H₂SO₄-assisted hydrolysis of the Si–N bond in the silicon nitride cluster model SiF₃-NHSiH₃ in aqueous solution, 3 further explicit waters, etchant at 1 mol/L, its parts already together, associative path
functional: PBE0-D3(BJ)/SMD//B3LYP-D4
remark: this method missed its lab check; no saddle was found, so a constrained structure stands in for it
ΔG‡ of the Si-N bond-breaking transition state TS6 with respect to the separated reactants at 25 °C: 18.6 kJ mol⁻¹